Calculated properties

1. 2-atom tungsten cluster on the (111) surface of aluminum, lowest form found, including any reaction with the surface: r2SCAN+rVV10 (remark: this method missed its lab check; includes a reaction with the surface) energy gain per atom on clustering of isolated adatoms (positive if clustering is favorable) 1.36 eV, binding energy of one atom to the rest of the adsorbed cluster, relative to an isolated adatom (positive if bound) 2.71 eV, formation energy per atom relative to the bulk metal 3.34 eV, per-atom atomisation energy of the adsorbed cluster into gas-phase atoms, leaving the clean slab 5.01 eV
2. *AlH(CH3) → *Al(CH3) + *H on the Al/Ni-terminated NiAl(110) facet: harmonic transition-state theory on rev-vdW-DF2 (remark: this method missed its lab check on barriers) lg(k_fwd/s⁻¹) at 200 °C 12.6, lg(k_fwd/s⁻¹) at 300 °C 12.7, lg(k_fwd/s⁻¹) at 400 °C 12.8, base-10 logarithm of the per-site reverse rate constant in s⁻¹ at 300 °C and unit coverages 11.5
3. elementary step Ti(C2H5)Cl3* + H* ⟶ TiCl3* + C2H6* on Al-terminated γ-phase TiAl(110): harmonic transition-state theory on optB88-vdW//rev-vdW-DF2 (remark: the same calculation in rev-vdW-DF2 missed its lab check on barriers; a much lower path may exist) log10 of the forward rate constant in s⁻¹ at 200 °C, per site at unit coverages -0.2, log10 of the forward rate constant in s⁻¹ at 300 °C, per site at unit coverages 2.2, log10 of the forward rate constant in s⁻¹ at 400 °C, per site at unit coverages 3.9, base-10 logarithm of the per-site reverse rate constant in s⁻¹ at 300 °C and unit coverages 1.8
4. H-terminated Si(110) (one H per top-layer Si atom), reaction aniline → NHPh* + H* (by N-H scission, opening one of the surface's Si-Si bonds), 1.25 nm² cell: rev-vdW-DF2//r2SCAN+rVV10 (remark: not checked against measurements) reaction energy before product desorption, relative to the separated reactants -0.07 eV
5. gaseous AlMe2(NH2), name: amidodimethylaluminium: CCSD(T)//ωB97X-D3(BJ) (remark: not checked against measurements; more diffuse functions might bind the anion more; the ion is at best metastable) adiabatic EA -0.26 eV, VDE of the anion 0.29 eV
6. a-InGaZnO4, Ga atom (bonded to 4 O; 3.09 Å from the defect) at an O vacancy (charge +2; the missing O was bonded to 3 In and 1 Zn; nearest metals In at 2.2 Å, Zn at 2.3 Å, In at 2.4 Å, In at 2.6 Å and Ga at 3.1 Å): r2SCAN (remark: not checked against measurements; a learned potential made the glass; without the cell's charged background, about 0.2 eV higher per unit of positive charge; with the core hole its sign may differ) Ga 1s binding energy shift without final-state effects, relative to the Ga average in the defect-free film 0.17 eV, initial-state ΔBE(Ga 1s) vs. the same atom without the defect 0.36 eV
7. TS1 for H2SO4-assisted Si–N hydrolysis of Si(NH2)3-NH2 (Si3N4 cluster model) in water, 3 further explicit waters, etchant at 1 mol/L, its parts already together, associative path; at this point: Si-O forms: ωB97M-V/SMD//B3LYP-D4 WBI of the Si–N bond to the leaving group 0.59, IAO partial charge of the central Si 1.78 e, q_IAO(leaving N) -0.79 e, Si-O WBO (bond being formed) 0.07
8. intermetallic Mo3Al (space group Pm-3n), H diffusing interstitially, no tunneling, under 1 bar of H2, as if the solution stayed dilute and no compound formed: r2SCAN + harmonic transition-state theory (remark: not checked against measurements) log10 permeability in atoms/(m·s) at 100 °C 7.5, log10 permeability in atoms/(m·s) at 400 °C 12.6, log10 permeability in atoms/(m·s) at 800 °C 15.0
9. bare Ir(111), C atom (in CH3Zn; bonded to 3 H and Zn) of reacted ZnMe2 (split into CH3Zn (on Ir) and CH3 (on Ir)), coverage 0.98 per nm²: r2SCAN on r2SCAN+rVV10 geometries (remark: other products may be lower; a charge-transfer final state, so the main line may lie higher) C Bader charge (core-hole state, incl. hole charge) -1.17 e, adsorbate's uptake of Bader electrons in response to core ionisation (overstates the charge transfer) 0.59
10. ruthenium (Ru) (space group P6_3/mmc), freestanding 0.47-nm-thick (10-10)-oriented thin film, 4 atomic layers, both faces Ru-terminated and cut 0.78 Å above the next layer: r2SCAN (remark: this method missed its lab check on elements' work functions) work function 4.91 eV
11. amorphous Ga-Zn oxide (Ga:Zn = 1:2), Zn atom (bonded to 4 O; 3.31 Å from the defect) at an O vacancy (charge 0; the missing O was bonded to 2 Ga and 2 Zn; nearest metals Ga at 1.6 Å, Ga at 1.7 Å, Zn at 2.6 Å, Zn at 2.8 Å and Zn at 3.3 Å): HSE06 on r2SCAN geometries (remark: such values missed their lab check; a learned potential made the glass; includes a lasting rearrangement of the glass) ⁶⁷Zn quadrupolar coupling constant C_Q 24.3 MHz
12. reaction AlH(Cp)* → AlH* + (Cp)* on Al-terminated Al3Ta(110): optB88-vdW//rev-vdW-DF2 (remark: this method puts whole depositions too far uphill) surface reaction energy ΔE, each adsorbate in its own cell 0.52 eV
13. zinc blende SiGe, Ag in an interstitial position (Ag(i)), an ordered alloy, in the lowest form on its migration path: r2SCAN (remark: not checked against measurements) triply degenerate eigenvalue of the elastic dipole tensor (q = +1, E_F = E_v, > 0 for dilatation of the crystal) 8.8 eV
14. the aqueous cleavage of the Si-N bond of Si(NH2)3-N(SiH3)2 (a cluster model of silicon nitride) by water, 3 further explicit waters, in pure water, associative path: ωB97M-V/C-PCM//B3LYP-D4 (remark: this method missed its lab check) G_rel of the reactant complex (RC) at 25 °C, with the infinitely separated reactants set to zero 24.3 kJ/mol, activation free energy from the separated reactants to the first transition state (Si–O bond formation) at 25 °C 88.6 kJ/mol, Gibbs free energy of the first intermediate (adduct) relative to the separated reactants at 25 °C 11.0 kJ/mol, relative free energy at 25 °C of the adduct formed as the second intermediate, with the sum of the isolated reactants set to zero 63.7 kJ/mol, TS3 free energy vs. free reactants (Si-N bond rupture, 25 °C) 72.9 kJ/mol, relative Gibbs energy of the post-reaction complex (25 °C, separated reactants as zero) -28.5 kJ/mol
15. amorphous Ga-Zn oxide (Ga:Zn = 2:1), Ga atom (bonded to 4 O; 3.98 Å from the defect) at interstitial H (charge -1; as H on metal; nearest metals Ga at 1.6 Å, Ga at 2.1 Å, Ga at 2.9 Å, Zn at 3.1 Å and Zn at 3.2 Å): r2SCAN (remark: not checked against measurements; a learned potential made the glass; usually not the lowest form at this charge; includes a lasting rearrangement of the glass; without the cell's charged background, about 0.2 eV higher per unit of positive charge; with the core hole its sign may differ) Ga 1s binding energy shift without final-state effects, relative to the Ga average in the defect-free film 0.10 eV, initial-state ΔBE(Ga 1s) vs. the same atom without the defect 0.03 eV
16. isolated neutral Xe–Bi atom pair, lowest electronic state found, head-on collision, by centre-of-mass energy: scalar-relativistic LDA (remark: not checked against measurements) classical turning point at 300 eV 1.066 angstrom, classical turning point at 1000 eV 0.795 angstrom, classical turning point at 3000 eV 0.582 angstrom
17. a-HfO2 with an OH site density of 6.7 sites/nm², reaction O-[C3H9Si]* + Hf(OtBu)4 → O-Hf(OtBu)3* + [C3H9Si]OtBu (Hf(OtBu)4 = tetrakis(tert-butoxo)hafnium) at a full inhibitor layer of (dimethylamino)trimethylsilane (bound by SiMe3(NMe2) + H* → SiC3H9* + C2H7N; 2.5 per nm²), 1.19 nm² cell: ωB97M-V//r2SCAN+rVV10 (remark: not checked against measurements; crowded by its periodic images; one patch of a glass that a learned potential made) activation barrier relative to the adsorbed state 1.84 eV
18. clean anatase TiO2(101) surface, reaction HfCl4 → HfCl3* + Cl* (dissociative adsorption), 1.16 nm² cell: r2SCAN+rVV10 transition-state interatomic distance of the Hf–O bond made in the reaction 1.93 angstrom, transition-state interatomic distance of the Cl–Ti bond made in the reaction 2.31 angstrom, transition-state interatomic distance of the Hf–Cl bond broken in the reaction 3.36 angstrom, lower bound on the TS imaginary frequency 76 cm^-1
19. zinc blende gallium phosphide (space group F-43m), Si atom occupying a Ga lattice site (Si(Ga)), charge +1, no free-carrier scattering, 1e20 defects/cm³: HSE06 (partly with r2SCAN force constants) + T-matrix and Boltzmann transport (remark: the same calculation in r2SCAN missed its lab check on dopants that give free carriers; the defect's scattering is probably a little low) κ_ph at T = 200 K 114 W/(m K), κ_ph at T = 400 K 58.5 W/(m K), κ_ph at T = 600 K 38.6 W/(m K)
20. the reaction AlI2* → AlI* + I* on Al/Sc-terminated Al3Sc(111): r2SCAN+rVV10//rev-vdW-DF2 (remark: this method puts whole depositions too far uphill) surface reaction energy ΔE, each adsorbate in its own cell -0.33 eV
21. aluminum antimonide (AlSb) (space group F-43m), APB on (110), under 2% tensile biaxial strain in the plane: r2SCAN (remark: not checked against measurements) fault energy per unit area 412 mJ/m²
22. gas-phase ion-pair formation e⁻ + VMe → V⁺ + CH3⁻ + e⁻: ωB97M-V//ωB97X-D3(BJ) (remark: not checked against measurements) 0 K thermochemical limit for the reaction 8.79 eV
23. amorphous Ir80N20 (a-Ir80N20), melt-quenched: PBEsol (remark: some light atoms bonded to each other; a learned potential made the glass) density 18.3 g/cm^3
24. TiN(111), with a full layer of O in the places of the next N, and H on one O in three versus methylated amorphous SiO2 (a model of SiOCH), with 2.8 Si-CH3 and 1.4 OH per nm², initial uptake of bis(ethylcyclopentadienyl)ruthenium after the inhibitor butylphosphonic acid (100 Pa; a layer with a one-molecule gap in each cell wherever it stays, which leaves SiOCH with none), precursor at 10 Pa: transition-state theory on rev-vdW-DF2//r2SCAN+rVV10 (no better than guessing on published processes) (remark: this method missed its lab check on sticking probabilities; first steps on ideal surfaces, not a film's selectivity; one patch of a glass that a learned potential made; the slab may have a lower form; this approach missed its lab check on selectivity; uptake on SiOCH may be too high; uptake on oxidised TiN is rough) log10 of the uptake rate on oxidised TiN over that on SiOCH at 250 °C 2.3, log10 of the uptake rate on oxidised TiN over that on SiOCH at 350 °C 1.3
25. atomic Cl adsorbed on amorphous Si3N4 with 4.3 F and 4.3 NH per nm², coverage 0.86 per nm²: ωB97M-V//r2SCAN+rVV10 (remark: not checked against measurements; one small patch, and a learned potential made the glass; the surface is metastable, as it has a lower form; a bond of the surface opens) adsorption energy (negative if bound) -1.69 eV, E_ads (vs. ½ Cl2) -0.44 eV
26. the gas-phase dissociative electron attachment e⁻ + Cu(dmap)2 → Cu(dmap) + dmap⁻, dmap: 1-dimethylamino-2-propoxo: r2SCAN-D4//ωB97X-D3(BJ) (remark: not checked against measurements) 0 K thermochemical limit for the reaction 2.24 eV
27. atomic Cl adsorbed on Ge(111), with one H on each top Ge atom, coverage 0.80 per nm²: rev-vdW-DF2//r2SCAN+rVV10 (remark: not checked against measurements; at best metastable, as a reacted form is lower in r2SCAN+rVV10; a bond of the surface opens) adsorption energy (negative if bound) -1.53 eV, E_ads (vs. ½ Cl2) -0.12 eV
28. bare monoclinic HfO2(-111), top Hf atom (originally bonded to 6 O) carrying 3 OCH3 (the surface has 3 H on its O atoms), 1.31 nm² cell: r2SCAN+rVV10 (remark: a state may be metastable) QTAIM charge of the Hf atom 2.76 e, combined Bader charge of the ligands -2.06 e, Hf atom outward displacement 0.33 angstrom, shortest Hf–surface bond length 2.18 angstrom, number of surface atoms still bonded to the Hf atom 5
29. Mo/N-terminated β-Mo2N(001) with adsorbed Mo(PF3)3: rev-vdW-DF2 shortest Mo–N bond length between adsorbate and surface 2.07 angstrom, shortest Mo_ads–Mo_surf distance 2.69 angstrom, shortest P–Mo bond length between adsorbate and surface 3.10 angstrom, shortest F–Mo bond length between adsorbate and surface 2.36 angstrom, maximum Mo–P bond distance in the adsorbate 2.33 angstrom, maximum F–P bond distance in the adsorbate 1.72 angstrom
30. platinum silicide (PtSi) (space group Pnma), (111) surface, outer planes as cut: Pt/Pt/Si/Pt at depths of 0.0/0.3/1.1/1.4 Å, axes: 5.7 × 3.6 × 6.0 Å: optB88-vdW//rev-vdW-DF2 (remark: not checked against measurements) work function φ 5.14 eV; vs experiment: PtSi (Pnma): work function 4.97 eV
31. tungsten (W) (space group Im-3m), under a constant hydrostatic tension of 2 GPa, in tension along [100], other stresses relaxed, stress and strain counted from the hydrostatic state: r2SCAN effective elastic modulus of the slowest sound wave at tensile strain ε = 12.5% 28.7 GPa
32. gaseous RhH(CO), name: carbonylhydridorhodium: ωB97M-V//ωB97X-D3(BJ) contribution of rhodium 4d atomic orbitals to the molecular orbital that loses an electron on vertical ionization 80 %, contribution of rhodium 5s atomic orbitals to the molecular orbital that loses an electron on vertical ionization 13 %, r_rms of the orbital vacated on vertical ionisation 1.2 angstrom